Calculated properties

According to r2SCAN, a Lu3Si5 contact on Si(110) has an interfacial energy of 0.787 J m⁻².

At the r2SCAN level, an Y3Si5 contact on InAlAs2(001) shows an interfacial energy of 0.241 J m⁻².

At the r2SCAN level, an IrO2 contact on ZnTe(110) shows an interfacial energy of -0.930 J m⁻².

At the r2SCAN level, a Tb contact on ZnTe(110) shows an interfacial energy of -2.33 J m⁻².

At the r2SCAN level, a Ru contact on BP(110) shows an interfacial energy of 1.77 J m⁻².

According to r2SCAN, a VSi2 contact on InAlAs2(110) has an interfacial energy of 1.77 J m⁻².

At the r2SCAN level, a Pd contact on InGaP2(110) shows an interfacial energy of -2.31 J m⁻².

At the r2SCAN level, a Sn contact on AlGaSb2(001) shows an interfacial energy of 0.178 J m⁻².

At the r2SCAN level, a CaSi contact on GaSb(001) shows an interfacial energy of -0.245 J m⁻².

At the r2SCAN level, a Li contact on InAlAs2(110) shows an interfacial energy of -3.33 J m⁻².

According to r2SCAN, a Pt2Ge contact on GaSb(001) has an interfacial energy of -0.101 J m⁻².

According to r2SCAN, Ca on CdSe(000-1) has an interfacial energy of -3.99 J m⁻².

According to r2SCAN, a Ca contact on BAs(001) has an interfacial energy of -2.12 J m⁻².

At the r2SCAN level, a Ti contact on AlGaAs2(001) shows an interfacial energy of -0.620 J m⁻².

According to r2SCAN, a W5Si3 contact on Si(111) has an interfacial energy of 1.38 J m⁻².

At the r2SCAN level, a Sr contact on SiGe(001) shows an interfacial energy of -1.04 J m⁻².